Calculated properties

Q: What does r2SCAN with half a core hole give for an O atom (neighbours In at 2.07 Å (which has 5 O), In at 2.08 Å (5 O), In at 2.17 Å (6 O); 2.62 Å from the defect) at an O vacancy (charge 0; the missing O was bonded to 3 In and 1 Zn; nearest metals In at 2.1 Å, In at 2.1 Å, Zn at 2.6 Å, In at 2.9 Å and Zn at 3.7 Å) in non-crystalline In–Ga–Zn oxide with [In]:[Ga]:[Zn] = 10:1:1 (1 eV broadening, energy scale calibrated to ZnO's measured peak) (remark: not checked against measurements; a learned potential made the glass)?
A: The σ_peak (O K-edge absorption, 1st of 2 peaks) is 1.18 Mb and the maximum cross-section σ_max of O K-edge absorption peak 2 of 2 is 1.00 Mb.

Task: estimate the r2SCAN+rVV10//rev-vdW-DF2 result for the reaction Rh(CH2CHCHCH2)(Cp)* → Rh(cyclo[CCHCHCHCH])(CH2CHCHCH2)* + H* on Rh(111) precovered with 1.9 (Cp) per nm² (1.57 nm² cell) (remark: the same calculation in rev-vdW-DF2 missed its lab check on clean surfaces' barriers; the slab's lower magnetic state isn't used).
Answer: TS energy vs. gas-phase reactant -1.61 eV and coverage-induced shift of the transition-state energy from its clean-surface value, both relative to the gas phase 1.14 eV

Task: estimate the result of a mean-field microkinetic model on r2SCAN+rVV10//rev-vdW-DF2 (worse than guessing on published processes) for three-step thermal ALD of Ni2Si on nickel-terminated δ-phase Ni2Si(100) (lattice constants b < a < c) with Ni(PF3)4, SiH4 and H2 pulsed in that order (doses: 10 Pa for 2 s then 100 Pa for 10 s then 100 Pa for 10 s, with 5 s purges) (remark: this model missed its lab check; growth from the precursor alone may be false; saturation is unsure, as dense layers rebuild the surface; unlimited, CVD-like growth from an endless supply of gas, off the film's composition; not yet steady).
Answer: net areal density of Si atoms added per cycle at 200 °C 4.2 atoms/nm², net areal density of Ni atoms added per cycle at 300 °C 1.4 atoms/nm² and net areal density of Si atoms added per cycle at 300 °C 2.8 atoms/nm²

Task: estimate the HSE06 (relaxed in HSE06) + transition-state theory with r2SCAN prefactors result for interstitial H in amorphous In-Sn oxide (In:Sn = 1:1) (mean over sites) (remark: a learned potential made the glass; not checked against measurements).
Answer: order of magnitude (log10) of the per-second rate at which the proton moves to another O by its lowest-barrier hop at 100 °C, charge state +1 3.5, order of magnitude (log10) of the per-second rate at which the proton moves to another O by its lowest-barrier hop at 250 °C, charge state +1 6.3 and order of magnitude (log10) of the per-second rate at which the proton moves to another O by its lowest-barrier hop at 400 °C, charge state +1 7.8

Q: What does optB88-vdW//rev-vdW-DF2 give for Ni(NO)* → Ni* + NO* on the Al-terminated (100) surface of NiAl (remark: this method puts whole depositions too far uphill)?
A: The reaction energy with each species adsorbed separately is -1.50 eV.

Task: estimate the r2SCAN molecular dynamics result for the recoil ejection of Al from the surface of initially bare Al(111), then modified (added O: 7.3 per nm²) (kick along the outward normal to the Al atom, which has 8 Al-Al and 2 Al-O bonds to the surface and lies 0.70 Å below the highest atom, 0.83 nm² cell at 0 K) (remark: not checked against measurements).
Answer: estimated outward kinetic energy of the ejected Al atom after a recoil of 7.078 eV 0.15 eV and estimated outward kinetic energy of the ejected Al atom after a recoil of 9.159 eV 2.48 eV

Q: What does HSE give for an Ir substitutional on Ba in rhombohedral BaTiO3 (remark: a further charge may be stable)?
A: The most positive stable charge is 5 e and the lowest stable charge state q is -1 e.

Task: estimate the PBEsol on r2SCAN geometries result for a Sc substitutional on Mo in MoSi2 (No. 139) (remark: not checked against measurements; may not be converged with the cell's size).
Answer: Sc impurity formation energy, referenced to bulk Sc and bulk Mo 1.59 eV

Q: What does r²SCAN give for an O atom (bonded to 1 In and 2 Ga; 3.37 Å from the defect) at interstitial H (charge -1; as H on metal; nearest metals Ga at 1.6 Å, In at 2.3 Å, Ga at 3.0 Å, In at 3.1 Å and Ga at 3.2 Å) in amorphous indium gallium oxide with an atomic In:Ga ratio of 1:5 (remark: such values missed their lab check; a learned potential made the glass; usually not the lowest form at this charge)?
A: The NQCC C_Q for ¹⁷O is 5.10 MHz and the quadrupole asymmetry parameter η is 0.14.

Task: estimate the r2SCAN+rVV10 result for the ligand transfer F* + Ga(CH3)3 → CH3* + GaF(CH3)2, which hands CH3 to a top Al atom (originally bonded to 4 F and 2 O) on amorphous AlOF (1.39 nm² cell) (remark: not checked against measurements; one site of one small amorphous model; the ligand ends on another atom; the starting site has a lower form).
Answer: ΔEr from isolated reactants to desorbed products 0.92 eV and ΔE_des of the gaseous product 1.16 eV

Task: estimate the ωB97M-V/C-PCM//B3LYP-D4 result for Ga–O bond cleavage in GaF2(H2O)-OGa(OH)2(H2O) (a cluster model of Ga2O3) by F⁻ in aqueous solution (3 further explicit waters, etchant at 1 mol/L, a path on which the metal first binds the new group) (remark: this method missed its lab check; includes the metal's uptake of water; the metal may hold too few waters; forms with a further bridge, which can be much lower, were left out).
Answer: G(reactant complex) − G(separated reactants) at 25 °C -49.3 kJ/mol, intermediate free energy referenced to the free reactants (bond not yet broken, entering group other than water bonded to the metal, 25 °C) -61.3 kJ/mol and free energy of the product complex with respect to the isolated reactants at 25 °C -55.7 kJ/mol

Task: estimate the r²SCAN result for an O atom (of a hydroxyl; neighbours Ga at 1.87 Å (which has 5 O), Ga at 2.03 Å (4 O); H at 0.970 Å; 0.97 Å from the defect) at interstitial H (charge -1; as a hydroxyl; nearest metals Ga at 2.4 Å, Ga at 2.6 Å, Ga at 2.7 Å, Zn at 3.0 Å and Ga at 3.2 Å) in amorphous gallium zinc oxide with an atomic Ga:Zn ratio of 5:1 (remark: not checked against measurements; a learned potential made the glass; metals trap two of the electrons; without the cell's charged background, about 0.2 eV higher per unit of positive charge; with the core hole its sign may differ).
Answer: O 1s binding energy shift without final-state effects, relative to the O average in the defect-free film -0.10 eV and initial-state O 1s core-level shift (CLS) from the same atom's binding energy in the pristine structure -0.23 eV

Task: estimate the HSE result for La on Hf's site next to Lu on Hf's site in monoclinic HfO2 (P21/c) (charge -1, spin 1/2, about C1 symmetry) (remark: this charge is never the stable one).
Answer: N↑ − N↓ summed over all Hf atoms -0.02 electrons, N↑ − N↓ summed over all La atoms 0.03 electrons, N↑ − N↓ summed over all Lu atoms -0.01 electrons and N↑ − N↓ summed over all O atoms 0.99 electrons

Task: estimate the RPBE//r2SCAN+rVV10 result for the reaction ZrCl4 → ZrCl3* + Cl* (dissociative adsorption) on bare wurtzite ZnO(10-10) (1.34 nm² cell) (remark: not checked against measurements).
Answer: reactant adsorption energy (negative if bound) -2.00 eV and energy of reaction from isolated reactants to product -1.85 eV

Task: estimate the HSE06-D3//r2SCAN+rVV10 result for CO on alpha-cristobalite SiO2(101) bearing 4.9 surface Si-H bonds per nm² (coverage 0.61 per nm², intact) (remark: not checked against measurements).
Answer: Ead (negative values indicate attraction to the surface) -0.16 eV

Q: What does DD-RSH-CAM give for a Co substitutional on In in InAl3P4 (No. 215) (an ordered alloy) (remark: this charge state isn't settled)?
A: The minimum Co–P interatomic distance in charge state +1 is 2.40 Å, the Co dopant offset from the lattice site at q = +1 is 0.01 Å, the minimum Co–P interatomic distance in charge state 0 is 2.41 Å, the Co dopant offset from the lattice site at q = 0 is 0.01 Å, the minimum Co–P interatomic distance in charge state -1 is 2.42 Å and the Co dopant offset from the lattice site at q = -1 is 0.00 Å.

Q: What does HSE06 on r2SCAN geometries give for an O atom (bonded to 4 In at 2.13 to 2.23 Å) in non-crystalline In–Ga–Zn oxide with [In]:[Ga]:[Zn] = 3:1:1 (defect-free, quenched sample 5) (remark: such values missed their lab check; a learned potential made the glass; the sign means little, as η is near 1)?
A: The NQCC C_Q for ¹⁷O is -1.63 MHz.

Task: estimate the HSE result for Hg on Si's site in zinc-blende SiGe (F-43m) (an ordered alloy, charge +1, spin 3/2, about Td symmetry, nucleus: Ge with 4 Si at 2.40 Å, 6.08 Å from the atom with the most spin, mean of 12 alike) (remark: the ground state is unsure; probably depends on the cell's size; sensitive to the k-mesh; the isotropic part lacks core polarization).
Answer: ⁷³Ge hyperfine principal value A1 (ordered by increasing magnitude) -0.60 MHz, ⁷³Ge principal hyperfine coupling constant of intermediate magnitude -0.61 MHz and principal ⁷³Ge HFCC of greatest magnitude -2.83 MHz

Q: What does r2SCAN+rVV10 + transition-state theory with a kT/h prefactor give for a regular Al-O bond near the interface of Al2O3 on 4H-SiC(0001) (1.3 Å into the amorphous Al2O3 from interface 1, the Si face, (0001), of 4H-SiC against Al2O3, total charge 0, reaction: Al-O + H2O → Al-OH + H-O) (remark: one path at one site in one model; an end point may not be fully relaxed; r2SCAN's zero-point terms may not suit the hybrids; not checked against measurements)?
A: The decadic logarithm of the forward rate constant in 1/s, corrected for zero-point energy, at 125 °C is -2.3, the decadic logarithm of the forward rate constant in 1/s, corrected for zero-point energy, at 400 °C is 4.1, the log10 of the backward rate constant in s⁻¹, including ZPE correction, at 125 °C is 10.3 and the log10 of the backward rate constant in s⁻¹, including ZPE correction, at 400 °C is 11.6.

Q: What does HSE give for an O vacancy with added S near the interface of SiO2 on the polar faces of 4H-SiC (0.9 Å into the amorphous SiO2 from interface 1, the Si face, (0001), of 4H-SiC against SiO2) (remark: one site in one model; one charge is only metastable; its rebonding leaves an atom further out short of a bond; this method missed its lab check)?
A: The thermodynamic transition level ε(+2/+1) relative to the 4H-SiC valence band maximum is -0.30 eV.

Task: estimate the ωB97M-V//ωB97X-D3(BJ) result for the gas-phase dissociation Co(MeCp)(chd)⁺ → Co(chd) + MeCp⁺ (chd: 1,3-cyclohexadiene) (remark: not checked against measurements; the double hybrid and the other functionals disagree; a ground state's spin is unsure).
Answer: D(0 K) 6.02 eV

Task: estimate the ωB97M-V/SMD//B3LYP-D4 result for the aqueous-phase hydrolysis of the Ga-N linkage by H3O⁺ in the GaF2(H2O)-NHGa(OH)2(H2O) cluster representing GaN (3 further explicit waters, etchant at 1 mol/L, hydrolysis) (remark: this method missed its lab check; includes the metal's uptake of water; the metal may hold too few waters; forms with a further bridge, which can be much lower, were left out).
Answer: reactant complex (RC) electronic energy relative to infinitely separated reactants -117.4 kJ/mol, electronic energy of the transition state relative to the separated reactants (Ga-N breaks and H transfer) -35.3 kJ/mol and electronic energy ΔE of the product complex referenced to the free reactants -136.7 kJ/mol

Q: What does rev-vdW-DF2//r2SCAN+rVV10 give for the ligand transfer F* + Si(CH3)4 → CH3* + SiF(CH3)3, which hands CH3 to a top Ga atom (originally bonded to 3 N and 3 F) on GaN (0001) slab carrying 0.75 F per top Ga (1.40 nm² cell) (remark: r2SCAN+rVV10 missed its lab check on barriers; a higher saddle may lie on the way; the polar slab has an unscreened field)?
A: The E(TS) − E(adsorbed state) is 0.50 eV, the TS energy relative to separated reactants is -0.27 eV and the reverse activation energy from the adsorbed products is 1.06 eV.

Q: What does r²SCAN give for InAlP2 (space group P-4m2) with 12.5% of the Al atoms replaced by Ge (1.4×10²¹ cm⁻³) (ordered alloy, periodic array of neutral dopants, at the undoped r2SCAN lattice, no spin-orbit coupling) (remark: not checked against measurements)?
A: The calculated mean energy of the minority-spin Ge s level in the gap (above the valence band edge) is 1.88 eV, the calculated bottom of the minority-spin Ge s level in the gap (above the valence band edge) is 1.63 eV, the calculated top of the minority-spin Ge s level in the gap (above the valence band edge) is 2.01 eV, the filling of the minority-spin Ge s level in the gap is 5 % and the share on Ge of the minority-spin Ge s level in the gap is 27 %.

Q: What does CCSD(T)//ωB97X-D3(BJ) give for the gas-phase reaction SiF3OCH3 + CH3OH → SiF2(OCH3)2 + HF?
A: The enthalpy of reaction at 298 K is 30.8 kJ/mol.

Q: What does rev-vdW-DF2 give for the reaction CO2* → CO* + O* on Al-terminated D023-ZrAl3(110) (remark: not checked against measurements)?
A: The reaction energy with each species adsorbed separately is -1.17 eV.

Task: estimate the PW6B95-D3(BJ)//ωB97X-D3(BJ) result for the reactant complex of the gas-phase protolysis Pt(CH3)(OH)(CO)2 + H2O → Pt(OH)2(CO)2 + CH4 (singlet) (remark: not checked against measurements).
Answer: H − H(separated reactants) at 298 K -29.7 kJ/mol

Task: estimate the RPBE ΔSCF on r2SCAN+rVV10 geometries result for a C atom (bonded to O and 2 C, and to Pt of the surface; C-O 1.34 Å, C-C 1.43 to 1.53 Å, C-surface Pt 2.24 Å) of intact adsorbed hexafluoroacetylacetone (enol) on pristine platinum (111) substrate (coverage 0.94 per nm²) (remark: not checked against measurements).
Answer: core-level C 1s binding-energy shift (relative to C bonded to O and 2 C in gaseous Hhfac, 1.31, 1.36 and 1.52 Å from its heavy neighbours, after adding the adsorbate-free surface's work function) -2.58 eV

Task: estimate the rev-vdW-DF2 result for an ordered monolayer of the amine C6H7N (R-NH2 → RNH2*, R = phenyl) on uncoated RuO2(110) substrate (remark: not checked against measurements; r2SCAN+rVV10's magnetism here may be an artefact; a small difference, which magnifies errors; at one density or more, without spin, though the layer may be magnetic).
Answer: reaction energy ΔEr per molecule inserted into the monolayer (from 2.55 to 3.40 molecules/nm², negative if downhill) -1.4 eV and reaction energy ΔEr per molecule inserted into the monolayer (from 3.40 to 5.10 molecules/nm², negative if downhill) -0.2 eV

Task: estimate the r2SCAN+rVV10 result for the reaction N2H4 → NHNH2* + H* (dissociative adsorption) on uncovered Ni(111) surface (0.83 nm² cell).
Answer: Bader charge of reacting N (TS) -0.70 e and Bader charge of reacting H (TS) 0.11 e

Task: estimate the r2SCAN ΔSCF on r2SCAN+rVV10 geometries result for a Ti atom (bonded to 4 N, and to N of the surface) of intact adsorbed Ti(NMe2)4 on pristine (0001) facet of β-phase Si3N4 (coverage 0.67 per nm²) (remark: its lab check passed, but had no case like this; the surface is metastable, as it has a lower form; its calibration, in a metal, may not carry over; at best metastable, as a reacted form is lower; less sure, as electrons probably drifted into a level that the hole pulls down; less sure for a transition metal in a compound).
Answer: Ti 2p3/2 core ionization energy (relative to the vacuum level of the surface with no adsorbate, calibrated using one experimental peak) 462.61 eV

Q: What does r2SCAN on r2SCAN+rVV10 geometries give for the reaction Sr-O + NH3 → Sr-NH2 + H-O of one molecule with one Sr-O bond in a-SrTiO3 (at one 2.54 Å bond picked for a low transition state, with the attacked Sr bonded to 6 O, and the leaving O to 1 Ti and 3 Sr at angles of 98°, 109° and 133° to the bond) (remark: the same calculation in r2SCAN+rVV10 missed its lab check on reaction energies; a learned potential made the glass; other bonds change too; the search is unsure in glasses with a metal; the attacked bond doesn't fully break)?
A: The ΔrE relative to the infinitely separated molecule and glass, negative if exoergic is 0.41 eV.